First-principles data

Crystal & Space group & System & Method & Remark & Result \\
\hline
Ga3AlP4 & P-43m & vanadium (V, which isn't a vacancy) on Ga's site, an ordered alloy & HSE06 & less sure for a partly filled d or f shell; this method missed its lab check & ε(0/−) − Ev 1.68 eV; Ec − ε(0/−) 0.60 eV \\
uncovered (111) face of aluminum & - & Al atom (in C2H6Al; bonded to 2 C, and to Al of the surface) of the adsorbed product of the step AlMe3 → AlMe2* + Me*, coverage 0.91 per nm² & PBEsol ΔSCF on r2SCAN+rVV10 geometries & its lab check passed, but had no case like this; the product may have lower forms & EB(Al 2p3/2) (EF = 0, calibrated to one experimental line) 72.56 eV; Al 2p3/2 binding energy shift relative to the substrate peak -0.08 eV \\
freestanding ZrO2 membrane with (111) faces and 6 cation layers, derived from the polar oIII polymorph (Pca2_1) & - & polar axis c, with 1 × (OH⁻ added on the positive face and H⁺ added on the negative face), doped with 2 Al for Zr and 1 O vacancy per 46 Å² cell, dopants in the outermost cation layer at the polarization's positive face & r2SCAN on r2SCAN+rVV10 geometries & not checked against measurements; includes a lasting rearrangement of the host & dissolution energy of α-Al₂O₃ in the host, with monoclinic ZrO2 expelled 0.494 eV per Al \\
amorphous In-Zn oxide (In:Zn = 1:5) & - & Zn atom (bonded to 4 O; 3.38 Å from the defect) at an O vacancy (charge +2; the missing O was bonded to 4 Zn; nearest metals Zn at 1.9 Å, Zn at 1.9 Å, Zn at 2.1 Å, Zn at 2.3 Å and Zn at 3.4 Å) & r2SCAN & not checked against measurements; a learned potential made the glass; includes a lasting rearrangement of the glass; without the cell's charged background, about 0.2 eV higher per unit of positive charge; with the core hole its sign may differ & initial-state ΔBE(Zn 1s) vs. the Zn mean in the defect-free film 0.07 eV; ΔEB(Zn 1s, initial state) with respect to the same site in the defect-free cell 0.05 eV \\
tetragonal HfO2 & - & Mg_Hf defect & HSE06 & - & Δr(Mg) from the lattice site, q = 0 0.18 Å \\
AlH2(N(CH3)2) adsorbed on Al-terminated D023-ZrAl3(110) & - & - & optB88-vdW//rev-vdW-DF2 & the same calculation in rev-vdW-DF2 missed its lab check on binding energies & adsorption free energy in the harmonic approximation at 200 °C and 10 Pa -1.09 eV; adsorption free energy in the harmonic approximation at 300 °C and 10 Pa -0.81 eV; adsorption free energy in the harmonic approximation at 400 °C and 10 Pa -0.54 eV \\
reaction Ru(acac)2(CO)2* → Ru(CH3C(O)CHC(CH2)O)(acac)(CO)2* + H* on Ru(0001) precovered with 7.5 O per nm² & - & 1.59 nm² cell, acac: acetylacetonate & harmonic transition-state theory on r2SCAN+rVV10//rev-vdW-DF2 & the same calculation in rev-vdW-DF2 missed its lab check on clean surfaces' barriers; any barrier to entering the layer is left out; may be too fast, as any rise to the separated fragments isn't counted & log10(reaction probability per collision from the gas) at 300 °C, site blocking by the layer ignored 0.0 \\
the aqueous cleavage of the Ge-O bond of Ge(GeH3)2(OH)-OGeH3 (a cluster model of germanium's native oxide) by HF2⁻ & - & 3 further explicit waters, etchant at 1 mol/L, associative path & ωB97M-V/C-PCM//B3LYP-D4 & this method missed its lab check & largest free energy barrier at 25 °C measured from the reactants or any preceding minimum 52.9 kJ/mol; log10 of the per-bond transition state theory rate in s⁻¹ at 25 °C in 1 M etchant 3.5 \\
amorphous In-Ga-Zn oxide (In:Ga:Zn = 1:3:6) & - & O atom (bonded to 1 In and 3 Zn at 1.98 to 2.14 Å), defect-free, quenched sample 5 & r2SCAN & such values missed their lab check; a learned potential made the glass & ¹⁷O NMR quadrupolar coupling parameter C_Q -3.56 MHz; asymmetry parameter of the nuclear quadrupole interaction 0.40 \\
crystalline SiO2 in the α-cristobalite form, (101) face, with 4.9 F atoms/nm² & - & etch step (*O)2SiF2 + F(g) → (*O)SiF3 + *O• (F• breaking the Si-O back bond, from the Si side; once the site has reacted with 1 HF), 1.63 nm² cell & HSE06-D3(BJ)//r2SCAN+rVV10 & this method missed its lab check on barriers; a barrierless path may exist; semilocal DFT tends to lower or remove radicals' barriers & E(TS) − E(adsorbed state) 0.12 eV; reverse activation energy 0.59 eV; overall energy barrier (largest energy rise from any state to any later state) 0.12 eV \\
LiF & Fm-3m, No. 225 & in shear on (111) along [11-2], other stresses relaxed & r2SCAN & - & strain normal to the shear plane at 1.4% shear strain 0.0 %; strain normal to the shear plane at 3.5% shear strain 0.1 %; strain normal to the shear plane at 7% shear strain 0.4 %; strain normal to the shear plane at 10.5% shear strain 1.0 %; strain normal to the shear plane at 14% shear strain 1.7 %; strain normal to the shear plane at 17.5% shear strain 2.5 % \\
Nb interstitial in a-TiN & - & relaxed from the largest voids, mean over sites & RPBE on r2SCAN geometries & not checked against measurements; a learned potential made the glass; the glass settled further at some sites & solution energy with bulk niobium as the reference state 0.54 eV \\
GaAl3P4 & P-43m & W on Al's site, an ordered alloy, with the pure elements as reservoirs & HSE06 & a hybrid suits this metal reservoir poorly; not checked against measurements & formation energy (EF = Eg/2) 3.62 eV; most stable charge state with the Fermi level at midgap 1 e; formation energy (charge +2, Fermi level at VBM) 2.45 eV; formation energy (charge +1, Fermi level at VBM) 2.47 eV; formation energy (charge 0, Fermi level at VBM) 3.89 eV; formation energy (charge -1, Fermi level at VBM) 6.03 eV \\
hexagonal La2O3 & P-3m1, No. 164 & Ge_La-N_O, charge +3, spin 1/2, on the O site with 4 La at a mean 2.39 Å, about C1 symmetry, nucleus: La with 6 O at 2.29 to 2.76 Å and 1 N at 2.71 Å, 2.71 Å from the atom with the most spin & PBEsol on HSE06 geometries & the isotropic part lacks core polarization & ¹³⁹La isotropic hyperfine coupling constant -3.40 MHz; axial component T of the ¹³⁹La A-tensor (A∥ = a_iso + 2T) 4.48 MHz \\
Ag on one Ti site 4.2 Å below the TiN(100) surface & - & - & BEEF-vdW on rescaled rev-vdW-DF2 geometries & the same calculation in rev-vdW-DF2 missed its lab check on pure metals & formation energy of substitutional Ag on the Ti site (referenced to the elemental solids) 6.66 eV \\
interstitial F atom just below the stepped (211) surface of iridium & - & 1.4 F atoms/nm², most stable site 2.15 to 4.3 Å deep & rev-vdW-DF2 & metastable, as a structure with a displaced host atom lies over 1 eV lower & lowest of the three vibrational frequencies of F (host atoms fixed) 394 1/cm; F local vibrational mode (LVM) frequency, middle of three, host frozen 413 1/cm; highest of three vibrational eigenfrequencies with only the F atom free to move 487 1/cm \\
Mo3Si & Pm-3n, No. 223 & Y_Mo defect & RPBE on r2SCAN geometries & not checked against measurements & solution energy of Y relative to bulk Y and bulk Mo 1.72 eV \\
polar orthorhombic (Pca21) HfO2 with La on 12.5% of the cation sites and compensating vacancies on 3.12% of the O sites, with the dopants filling adjacent cation planes in turn, normal to the polar phase's b axis & - & stress-free, Hf28La4O62 cell & r2SCAN+rVV10 & not checked against measurements & calculated energy gap (counting any defect levels) 3.8 eV \\
cleavage of the Ta–O bond by H3PO4 in water for the TaO(OH)2-OTaO(OH)2 cluster model of Ta2O5 & - & 3 further explicit waters, etchant at 1 mol/L, a path on which the metal first binds the new group & ωB97M-V/SMD//B3LYP-D4 & this method missed its lab check; includes the metal's uptake of water; the metal may hold too few waters; forms with a further bridge, which can be much lower, were left out & Eel(TS2, H transfer) − Eel(separated reactants) -160.1 kJ/mol \\
otherwise hydrogen-terminated Si(001)-2×1 surface & - & reaction Br* + H* → HBr(g) (recombinative desorption) at facing atoms of two dimer rows (Si-Br and Si-H), 2.36 nm² cell & rev-vdW-DF2//r2SCAN+rVV10 & not checked against measurements & energy of the separated products relative to the initial state 3.26 eV \\
O-deficient, Eu-doped monoclinic Hf0.5Zr0.5O2 (P21/c), 12.5% of cation sites holding Eu and 3.12% of O sites empty for charge neutrality & - & stress-free, one quasi-random Hf14Zr14Eu4O62 cell & r2SCAN & - & mean static dielectric constant at fixed strain 19.0; lowest principal low-frequency permittivity at constant strain, electronic plus ionic 16.3; middle principal static relative permittivity at fixed strain 19.5; maximum principal value of the clamped static dielectric tensor (constant strain) 21.1 \\
gas-phase reaction of Ti(N(CH3)2)4 with H2O2 to form Ti(N(CH3)2)3(OOH) and HN(CH3)2 & - & - & transition-state theory with Eckart tunneling on r2SCAN-D4//ωB97X-D3(BJ) & the same calculation in ωB97M-V missed its lab check on rates; part of the path wasn't followed, so the barrier may be higher; overstated, as the saddle lies below the reactants & log10 of the bimolecular rate constant in cm³/(molecule·s) at 100 °C (high-pressure limit) -11.2; log10 of the bimolecular rate constant in cm³/(molecule·s) at 200 °C (high-pressure limit) -12.0; log10 of the bimolecular rate constant in cm³/(molecule·s) at 300 °C (high-pressure limit) -12.5; log10 of the bimolecular rate constant in cm³/(molecule·s) at 400 °C (high-pressure limit) -12.8 \\
RuO2 & P42/mnm, No. 136 & rutile-type structure, in shear on (110) along [001], other stresses relaxed & RPBE & past the peak, where the crystal may have given way; past the first instability in r2SCAN & shear force per unit deformed area at 25.8% shear strain 22.3 GPa \\
diffusion of the interstitial C along the coincidence interface of C54 TiSi2(001) with bcc Ta(110) & - & matched at 6:15 surface cells, rotated by 10.7°, Ta strained by 1.6% and 0.2%, with a the shortest axis and c the longest & RPBE & the same calculation in r2SCAN missed its lab check; an idealized interface; the defect probably lies lower away from the interface & [110] migration barrier 1.72 eV; migration barrier in the plane, perpendicular to [110] 1.72 eV; excess migration barrier over bulk for the easiest direction 0.88 eV; migration barrier in the easiest direction minus the bulk's, plus the segregation energy -2.25 eV \\